First-principles data

missing O atom near the interface of amorphous Al2O3 with amorphous InGaZn4O7, with the Fermi level at the a-InGaZn4O7 VBM and O2 molecules as reference state, 1.0 Å into a-InGaZn4O7 from interface 1, bonds to 1 aluminum, 2 gallium and 1 zinc
functional: r2SCAN meta-GGA
remark: one site in one model; not converged with the cell's size; a lower structure may be missing; not checked against measurements
E_form(q = +2): 1.25 eV

monoclinic HfO2 (space group P21/c), interstitial B, charge 0, spin 1/2, about C1 symmetry, nucleus: Hf with 7 O at 2.04 to 2.24 Å, 3.22 Å from the atom with the most spin
functional: HSE06 hybrid DFT
remark: hardly checked against measurements for such a metal; this charge is never the stable one; the orbital term is left out, and may be large; the isotropic part lacks core polarization
hafnium-177 hyperfine interaction tensor eigenvalue closest to zero: 19.3 MHz
¹⁷⁷Hf principal hyperfine coupling constant (middle by magnitude): 19.9 MHz
hafnium-177 hyperfine interaction tensor eigenvalue farthest from zero: 22.8 MHz

Mo(110) (clean surface), pentakis(dimethylamido)tantalum adsorbed, slab cell with a surface area of 1.12 nm²
functional: RPBE//r²SCAN+rVV10
remark: not checked against measurements; the adsorbed molecule has a nearly broken bond
adsorption energy for molecular (undissociated) adsorption, negative if favourable: 1.70 eV

gas-phase ion-pair formation e⁻ + NMe2Pr → (CH3)2NCHCH2CH3⁺ + H⁻ + e⁻, parent molecule: N,N-dimethylpropylamine
functional: r²SCAN-D4//ωB97X-D3(BJ)
remark: not checked against measurements
0 K thermochemical limit for the reaction: 8.15 eV

perovskite (SrTiO3)_4 containing 1 substitutional Hf at Ti positions, (110) film coherently strained to SrRuO3, space group P1
functional: r²SCAN+rVV10
remark: not checked against measurements; for one orientation of the dopants
mean Sr–X distance (X = bonded atom): 2.717 Å
smallest nearest-neighbor distance around Sr: 2.527 Å
effective coordination number (ECN) of strontium: 10.6
max. Sr displacement from ideal site: 0.10 Å
mean Hf–X distance (X = bonded atom): 2.045 Å
smallest nearest-neighbor distance around Hf: 2.027 Å

zinc- and hafnium-codoped wurtzite AlN, with 16.7% and 16.7% of cation sites occupied, respectively, (0001)-oriented film at -2% biaxial strain, single Al32Zn8Hf8N48 special quasirandom structure
functional: DFT (PBEsol)
remark: not checked against measurements
cell length a: 3.154 Å
lattice parameter c: 5.150 Å

low-density amorphous InGaZnO4 (5.24 g/cm³), Ga atom (bonded to 4 O; 1.99 Å from the defect) at an O vacancy (charge +2; the missing O was bonded to 1 In and 2 Ga; nearest metals Ga at 1.9 Å, Ga at 2.0 Å, In at 2.6 Å, In at 3.0 Å and Zn at 3.5 Å)
functional: HSE06 on r²SCAN geometries
remark: such values missed their lab check; a learned potential made the glass
nuclear quadrupole coupling constant C_Q of ⁷¹Ga: 21.4 MHz

TS2 (Si–N hydrolysis assisted by H3PO4, SiCN model cluster Si(OH)3-NHCH3, aqueous phase), 3 further explicit waters, etchant at 1 mol/L, associative path; at this point: H transfer
functional: B3LYP-D4/C-PCM
length of the Si–N bond to the leaving group: 1.957 Å
absolute value of the imaginary frequency: 635 cm-1

180° wall between polar domains on the (10-10) plane of wurtzite Al0.833Ca0.083Si0.083N, IDB* boundary (zigzag), random-alloy model with 216 sites, one configuration only
functional: PBEsol on r²SCAN+rVV10 geometries
remark: not checked against measurements
domain wall formation energy per unit area: 234 mJ/m²
mean Eb for domain wall motion by one step, wall kept flat: 498 mJ/m²

breaking of the Si-N bond by F⁻(aq) in silicon nitride modeled as the cluster Si(OH)3-N(SiH3)2, 1 M etchant, 3 more waters treated explicitly, associative channel
functional: ωB97M-V/SMD//B3LYP-D4
remark: this method missed its lab check; ωB97M-V's Si-N barriers are far below those from measured etch rates
maximum Gibbs energy rise from the reactants or any minimum to a later transition state at 25 °C: 80.1 kJ/mol
lg(k/s⁻¹) per bond from Eyring theory at 25 °C and c(etchant) = 1 mol/L: -1.2
dilute-limit log k at 25 °C (k = second-order Eyring rate constant per bond in M⁻¹ s⁻¹): -1.2

aluminum nitride, Li_i, defects of charge +1 at 1×10²⁰ cm⁻³, no scattering by free electrons or holes, mean over crystal directions
functional: r²SCAN + T-matrix and Boltzmann transport
remark: this method missed its lab check on dopants that give free carriers; the defect's scattering is probably a little low
relative decrease in lattice thermal conductivity κL at 300 K: 30 %
increase in thermal resistivity at 300 K: 1.2 m K/kW

gas-phase dissociative ionization e⁻ + SiMe2(OH)2 → SiMe(OH)2 + CH3⁺ + 2 e⁻
functional: B2GP-PLYP-D3(BJ)//ωB97X-D3(BJ)
remark: not checked against measurements
0 K thermochemical limit for the reaction: 13.73 eV

loss of one H atom from adsorbed NH3 to the Ni(111) surface, leaving NH2* and H*
functional: rev-vdW-DF2
remark: not checked against measurements
surface reaction energy ΔE, each adsorbate in its own cell: 0.02 eV

gas-phase reaction Hf(OMe)4(C2H4) → Hf(OMe)4 + C2H4
functional: r²SCAN-D4//PBE0-D3(BJ)
remark: not checked against measurements; a ligand is only loosely held
bond-breaking enthalpy at 298 K: 10.8 kJ/mol

Si-terminated bare CoSi2(111) surface (outermost trilayer Si-Co-Si), C atom (bonded to 3 F, and to Si of the surface) of intact adsorbed CF3, adsorbed at an areal density of 0.91/nm²
functional: PBEsol ΔSCF on r²SCAN+rVV10 geometries
remark: its lab check passed, but had no case like this; at best metastable, as a reacted form is lower
C 1s XPS peak position on a Fermi-referenced binding-energy scale calibrated with one measured line: 289.71 eV

excess nitrogen atom in a-TaN, without zero-point correction, top of the lowest-barrier long-range migration path in one cell, tantalum neighbors at 1.96, 2.29 and 2.36 Å
functional: PBEsol on rescaled r²SCAN geometries
remark: not checked against measurements; exchange with the host's own atoms wasn't searched, and may be easier; for H in metallic glasses such barriers are mostly above the measured ones; a learned potential made the glass
permeability activation energy EΦ per atom referenced to N2(g): 0.99 eV

W(110) (clean surface), reaction [S]* + Hf(NMe2)4 → NMe2* + [S]Hf(NMe2)3 (Hf(NMe2)4 = tetrakis(dimethylamido)hafnium) at a full inhibitor layer of butanethiol (bound by BuSH → C4H9* + S* + ½ H2; 2.7 per nm²), less one molecule per cell,, slab cell with a surface area of 1.48 nm²
functional: r²SCAN+rVV10
remark: not checked against measurements
reaction energy from the separated reactants to the separated products: 3.45 eV

the gas-phase ion-pair formation e⁻ + BMe(OMe)2 → B(OMe)2⁺ + CH3⁻ + e⁻
functional: ωB97M-V//ωB97X-D3(BJ)
remark: not checked against measurements
0 K thermochemical limit for the reaction: 10.42 eV

O interstitial in 2:3:1 (In:Ga:Zn) amorphous In-Ga-Zn oxide, at a site where it rests at charge 0 as a peroxide ion, with O bonded to Ga at 1.91 Å, In at 2.13 Å, and O bonded to Zn at 2.05 Å, In at 2.25 Å, In at 2.62 Å
functional: r2SCAN meta-GGA
remark: a learned potential made the glass; not checked against measurements, and a related check on crystals missed; a single hole may be bound too weakly; one site in one model
(0/−) level's depth below the conduction band minimum: 0.79 eV
(−/2−) level's depth below the conduction band minimum: 1.08 eV
(0/−) level relative to the valence band maximum: 0.57 eV
(−/2−) level relative to the valence band maximum: 0.28 eV

two-atom system of uncharged Cu and Ba in free space, lowest-energy state found, classical scattering from the repulsive branch, as a function of c.m. collision energy
functional: scalar-relativistic PBE0
remark: not checked against measurements
diffusion cross-section Q⁽¹⁾ at E = 100 eV: 4.37 Å²
diffusion cross-section Q⁽¹⁾ at E = 300 eV: 2.80 Å²
diffusion cross-section Q⁽¹⁾ at E = 1000 eV: 1.59 Å²
diffusion cross-section Q⁽¹⁾ at E = 3000 eV: 0.845 Å²

pseudomorphic W on Al(110), 1 monolayer
functional: r²SCAN+rVV10
surface work function: 4.65 eV
shortest adlayer–Al(substrate) interatomic distance, first adlayer: 2.56 Å
abs(μ_spin) per atom (Hirshfeld, top layer): 0.81 μ_B
d-band center of the topmost atomic layer (EF = 0): -0.04 eV

lone Ta atom on a substrate-free pristine InSe single layer
functional: rev-vdW-DF2 on r²SCAN+rVV10 geometries
remark: not checked against measurements; the atom pulls one of the sheet's from its place
activation energy for penetration of the sheet from the site where it lands: 1.12 eV

α-quartz silica, Au_i, charge 0, spin 1/2, about C1 symmetry, nucleus: O with 2 Si at 1.62 to 1.63 Å, 3.07 Å from the atom with the most spin
functional: HSE06 hybrid DFT
remark: this charge is never the stable one
¹⁷O HFC principal value Aii (lowest in magnitude): -11.9 MHz
¹⁷O HFC principal value Aii (second largest in magnitude): -12.0 MHz
principal component of A(¹⁷O) with the largest absolute value: -15.9 MHz
core correction A1c to the ¹⁷O Fermi-contact hyperfine coupling: 0.69 MHz

the aqueous cleavage of the Si-H bond of Si(OSiH3)3-H (a cluster model of silicon's native oxide) by water (helped by HF), 3 further explicit waters, etchant at 1 mol/L, associative path
functional: PBE0-D3(BJ)/SMD//B3LYP-D4
remark: this method missed its lab check
maximum Gibbs energy rise from the reactants or any minimum to a later transition state at 25 °C: 109.1 kJ/mol
lg(k/s⁻¹) per bond from Eyring theory at 25 °C and c(etchant) = 1 mol/L: -6.3

gaseous Mo(C6H6)(CO)2, name: (benzene)dicarbonylmolybdenum
functional: ωB97M-V//ωB97X-D3(BJ)
Mo 4d contribution to the orbital from which the electron is removed in vertical ionisation: 74 %
C 2p contribution to the orbital from which the electron is removed in vertical ionisation: 12 %
O 2p contribution to the orbital from which the electron is removed in vertical ionisation: 10 %
r.m.s. radius of the orbital that loses an electron on vertical ionisation: 1.7 Å

zinc-blende GaP (space group F-43m), interstitial H, charge -1
functional: DFT (PBEsol)
H self-force constant along the softest principal axis: 2.1 eV/Å²
on-site IFC of H (intermediate axis): 2.1 eV/Å²
on-site force constant of H along the stiffest direction: 4.9 eV/Å²

bare, unpassivated (0001) surface of the α polymorph of Al2O3, F atom (in CF; bonded to C) of reacted CF2 (split into CF (on Al and O) and F (on Al)), adsorbed at an areal density of 0.73/nm²
functional: r²SCAN ΔSCF on r²SCAN+rVV10 geometries
remark: its lab check passed, but had no case like this; other products may be lower
F 1s XPS binding energy referred to the vacuum level of the surface before adsorption and calibrated to a single measured peak: 692.67 eV

monoclinic (P21/c) HfO2 with Gd on 6.25% of the cation sites and compensating vacancies on 1.56% of the O sites, clamped to the polar phase's (111) plane at -2% biaxial strain, in its own lowest orientation, one quasi-random Hf30Gd2O63 cell
functional: r²SCAN+rVV10
remark: the monoclinic phase is strongly distorted
Q_Bader(Gd), mean: 2.21 e
Q_Bader(Hf), mean: 2.72 e
Q_Bader(O), mean: -1.37 e

antipolar orthorhombic (Pbca) Hf0.5Zr0.5O2 with Al on 6.25% of the cation sites, Ce on 3.12% of the cation sites and compensating vacancies on 1.56% of the O sites, stress-free, one quasi-random Zr15Hf14Al2CeO63 cell
functional: HSE06 on r²SCAN+rVV10 geometries
remark: not checked against measurements
highest occupied state relative to that of the ferroelectric Pca2_1 phase (anion alignment): -0.09 eV
conduction-band-minimum shift from the polar Pca21 phase's value, anion-aligned: 0.17 eV

GaAl7N8 (space group Cm), La on Ga's site, an ordered alloy
functional: r²SCAN with HSE06 band edges
max. stable charge state q: 1 e
lower limit of the stable charge states: 0.00 e

a-In-Zn-O (cation ratio In:Zn = 1:3), In atom (bonded to 5 O; 3.98 Å from the defect) at interstitial H (charge -1; as H on metal; nearest metals In at 2.0 Å, In at 2.1 Å, Zn at 2.4 Å, Zn at 2.6 Å and Zn at 2.7 Å)
functional: r2SCAN meta-GGA
remark: such values missed their lab check, which had only other elements; a learned potential made the glass; usually not the lowest form at this charge
¹¹⁵In NMR quadrupolar coupling parameter C_Q: -287 MHz
EFG tensor asymmetry: 0.70

O vacancy in amorphous In–Ga–Zn–O with a cation ratio In:Ga:Zn of 3:2:1, 174-atom model no. 2
functional: HSE06 (relaxed in HSE06)
remark: a learned potential made the glass; not checked against measurements; the RPA puts such levels lower in energy; corrected for the glass's own relaxation
(+2/0) charge transition level below the conduction band minimum, between the most stable site of each charge state: 0.07 eV